DFT results

Formula  Space group  System  Theory  Remark  Result
monoclinic HfO2  P21/c  S on O's site, charge +3, spin 1/2, on the O site with 3 Hf at a mean 2.08 Å, about C1 symmetry, nucleus: O with 1 S at 1.70 Å and 3 Hf at 2.21 to 2.33 Å, 1.7 Å from the atom with the most spin  DD-PBE0 on HSE06 geometries  this charge is never the stable one  isotropic ¹⁷O hyperfine coupling a -21.6 MHz; axial ¹⁷O hyperfine coupling b (A∥ = a + 2b) -25.1 MHz; quadrupole coupling eQVzz/h of ¹⁷O -7.39 MHz; net spin on the atom (in its Voronoi cell) 0.137 electrons
α-quartz SiO2  P3221  Ga on Si's site, charge 0, spin 1/2, about C1 symmetry, nucleus: O with 2 Si at 1.59 to 1.63 Å, 2.54 Å from the atom with the most spin  HSE06  HSE06, which gave the structure, may spread the hole too far  isotropic ¹⁷O hyperfine coupling a -3.84 MHz; axial ¹⁷O hyperfine coupling b (A∥ = a + 2b) -14.0 MHz; quadrupole coupling eQVzz/h of ¹⁷O -5.16 MHz; field-gradient asymmetry η 0.59; net spin on the atom (in its Voronoi cell) 0.075 electrons; net s spin on the atom (in its PAW sphere) 0.001 electrons
theta-Al2O3  -  oxygen–aluminum divacancy (V_O–V_Al), charge +2, spin 3/2, on the Al site with 4 O at a mean 1.77 Å and the O site with 3 Al at a mean 1.83 Å, about Cs symmetry, nucleus: O with 3 Al at 1.79 to 1.94 Å, 4.77 Å from the atom with the most spin, mean of 2 alike  r²SCAN on HSE06 geometries  the ground state is unsure; in a test radical the isotropic part was over 25% off the all-electron value  isotropic ¹⁷O hyperfine coupling a -19.3 MHz; axial ¹⁷O hyperfine coupling b (A∥ = a + 2b) -22.7 MHz